(101) face of alpha-cristobalite SiO₂ carrying 4.9 hydroxyls per square nanometre as single silanols, V atom (in C3H8O2V; bonded to 2 O and H, and to O of the surface) of the adsorbed product of the step O-VO(OiPr)2* → O-VHO(OiPr)* + Me2C=O (earlier: VO(OiPr)3 binds at O-H and loses OiPr as iPrOH), coverage 0.61 per nm² by PBEsol ΔSCF on r2SCAN+rVV10 geometries (remark: its lab check passed, but had no case like this; its calibration, in a metal, may not carry over; the product may have lower forms; less sure, as electrons probably drifted into a level that the hole pulls down; less sure for a transition metal in a compound) => core-level V 2p3/2 binding energy (from the vacuum level of the adsorbate-free surface, calibrated to one measured line) 522.14 eV